Computed values

* FeRu2Ir8 in Cm: r2SCAN meta-GGA (remark: not the ground state) magnetization M 0.28 Bohr magnetons per atom
* RbDyO2 in R-3m: SOGGA magnetization M 1.25 Bohr magnetons per atom
* (110) Co4Ni3Ru surface in Pmm2, film thickness 6.1 Å: DFT (PBEsol) magnetization M 1.02 Bohr magnetons per atom
* CeIn2La2 in Immm: DFT (PBEsol) magnetization M 0.15 Bohr magnetons per atom
* InCrO3 in Pnma: r2SCAN+rVV10 (remark: not the ground state) magnetization M 0.60 Bohr magnetons per atom
* PuOsB4 in Cmmm, (010) surface, 4.7 Å film: r2SCAN meta-GGA (remark: not the ground state) magnetization M 0.64 Bohr magnetons per atom
* (10-11) FeRh4Si2 surface in R-3m, film thickness 6.9 Å: vdW-DF-C09 magnetization M 0.60 Bohr magnetons per atom
* (11-20) Co4IrNi2 surface in R3m, film thickness 6.3 Å: DFT (PBEsol) magnetization M 1.22 Bohr magnetons per atom
* (11-20) CrLa2O6Zn surface in R-3, film thickness 11.1 Å: HLE16 magnetization M 0.20 Bohr magnetons per atom
* ClI5K2Mn in I4mm: r2SCAN meta-GGA magnetization M 0.34 Bohr magnetons per atom
* (11-20) CuF6Ni surface in R-3, film thickness 4.9 Å: r2SCAN meta-GGA magnetization M 0.38 Bohr magnetons per atom
* MnPt4Ni5 in P4/m, (110) surface, 8.4 Å film: DFT (PBEsol) magnetization M 0.76 Bohr magnetons per atom
* (11-20) CrKSeTe surface in R3m, film thickness 7.9 Å: r2SCAN+rVV10 magnetization M 0.75 Bohr magnetons per atom
* (001) CrS3Th surface in Pnma, film thickness 8.8 Å: HISS (remark: not the ground state) magnetization M 0.80 Bohr magnetons per atom
* Co5Fe3Mn3Si5 in R3m: HSE06 hybrid DFT magnetization M 1.27 Bohr magnetons per atom
* NdAlH6 in R-3m, (11-20) surface, 15.7 Å film: v2-sregTM (remark: doubtful) magnetization M 0.38 Bohr magnetons per atom
* CGa2Ti6 in Fm-3m: HSE06 hybrid DFT magnetization M 0.32 Bohr magnetons per atom
* RuCo4Cu4 in I4/mmm: HSE06 hybrid DFT magnetization M 1.14 Bohr magnetons per atom
* MgMnP in P4/nmm: DFT-LDA magnetization M 0.70 Bohr magnetons per atom
* (10-10) Ag2CrO2 surface in P-3m1, film thickness 5.0 Å: MS-B86bl magnetization M 0.53 Bohr magnetons per atom
* (11-20) NiRhSb2Ti2 surface in R3m, film thickness 4.2 Å: HSE06 hybrid DFT magnetization M 0.17 Bohr magnetons per atom
* (10-10) AlMn3Nb2 surface in P63/mmc, film thickness 4.2 Å: r2SCAN meta-GGA magnetization M 1.27 Bohr magnetons per atom
* (101) Bi2Fe surface in I4/mcm, film thickness 4.4 Å: DFT (PBEsol) magnetization M 0.86 Bohr magnetons per atom
* (11-20) AgCu5Ni surface in R3m, film thickness 6.5 Å: r2SCAN meta-GGA magnetization M 0.09 Bohr magnetons per atom
* MnNi in Pmma: DFT (PBEsol) magnetization M 0.21 Bohr magnetons per atom
* (100) Fe5Ga surface in C2/m, film thickness 10.4 Å: DFT-LDA magnetization M 1.94 Bohr magnetons per atom
* (100) Cs2F5MoO surface in I4mm, film thickness 9.7 Å: HSE06 hybrid DFT magnetization M 0.11 Bohr magnetons per atom
* FeHf4 in I4/m: MGGAC magnetization M 0.07 Bohr magnetons per atom
* (10-10) FeNi2 surface in P-62m, film thickness 17.6 Å: MS-PBEl magnetization M 1.39 Bohr magnetons per atom
* Br3ClO8U4, two-dimensional structure: r2SCAN meta-GGA magnetization M 0.25 Bohr magnetons per atom
* (001) NiPt8 surface in I4/mmm, film thickness 3.9 Å: r2SCAN meta-GGA magnetization M 0.32 Bohr magnetons per atom
* Co5Ga6Mn in Immm: DFT (PBEsol) magnetization M 0.06 Bohr magnetons per atom